Calculated properties

When Zn$_4$Ca$_3$Ge$_4$ in Immm is calculated with DFT (r2SCAN), the optical absorption per unit volume of a small spherical particle in water between 400 and 700 nm is 8.9 μm²/μm³ and the optical absorption per unit volume of a small spherical particle in water between 700 and 1350 nm is 7.7 μm²/μm³. When C$_{12}$H$_{11}$BrN$_2$O in P-1 is calculated with r2SCAN+rVV10, the volume per atom is 10.0 Å^3/atom. When PdGe$_4$ in P4/nbm is calculated with r2SCAN+rVV10, the density ρ is 7.31 g/cm³. We ran DFT (r2SCAN) on Tl$_3$Sr$_5$ in I4/mcm and found that its density of states at the Fermi level is 0.61 per eV per atom. When Na3CoH6 in Pnma, #62 is calculated with DFT (r2SCAN), the Co 3d electron count per atom (filled states) is 8.0, the occupied Co 3d band center relative to the valence band maximum is -0.62 eV, the H 1s electron count per atom (filled states) is 1.4 and the occupied H 1s band center relative to the valence band maximum is -2.63 eV. When Ni$_2$Ca$_2$Si in Immm is calculated with DFT (r2SCAN), the L* value is 79, the CIELAB a* is -1, the b* coordinate in CIELAB colour space is 5 and the CIE 1976 a,b chroma is 5. We ran r2SCAN shifted to the HSE06 gap on ZnRb$_3$B$_5$O$_{10}$ in P2$_1$/c and found that its long-wavelength limit of the optical refractive index n$_∞$ is 1.54, its electronic dielectric constant is 2.38, its refractive index at 589 nm is 1.55, its birefringence in the long-wavelength limit is 0.032, its Δn(589 nm) is 0.034 and its constringence is 71. When Hf$_2$AsS$_2$ in R-3m is calculated with r2SCAN+rVV10, the avg. Bader charge (Hf) is 1.99 e, the avg. Bader charge (As) is -1.71 e and the avg. Bader charge (S) is -1.14 e. When C$_{48}$H$_{26}$S$_2$ in C2 is calculated with r2SCAN+rVV10, the hole effective mass at 2 degrees from the crystallographic a direction is 1.6 m0 and the b-axis hole mass m$_h$,b is 1.8 m0. When CuRb$_2$Br$_7$ in I4/mmm is calculated with r2SCAN+rVV10, the CBM effective mass is 0.25 m0. When Ga$_9$Fe$_2$La$_3$ in Immm is calculated with DFT (r2SCAN), the ΔH$_f$ is -0.49 eV atom⁻¹. When CdTlPS$_4$ in P2$_1$/m is calculated with r2SCAN+rVV10, the hull distance is 17 meV/atom, the cohesive energy E$_c$ is 3.30 eV atom⁻¹, the density ρ is 4.83 g/cm³ and the SOC-corrected formation energy is -0.487 eV atom⁻¹.